* LiNaAl2Se4 (space group Amm2, orthorhombic): r²SCAN calculated band gap 2.40 eV
* carbon dioxide (space group P42/mnm, tetragonal): rVV10 lowest optical phonon frequency at Γ (imaginary shown as negative) 101.4 cm^-1
* MnFe4Co4Ni (space group P4mm): GGA-PBEsol a 2.450 Å, cell length c 17.54 Å, density 9.035 g cm⁻³, mean NN distance 2.435 Å, shortest Ni nearest-neighbour distance 2.450 Å, largest Ni–ligand distance in the first coordination shell 2.495 Å
* Cs2TlAlCl6 (space group Fm-3m, cubic), +1.5% biaxial (111) strain at constant perpendicular cell length: HSE mean NN distance 2.721 Å, shortest Cl nearest-neighbour distance 2.344 Å, largest Cl–ligand distance in the first coordination shell 2.344 Å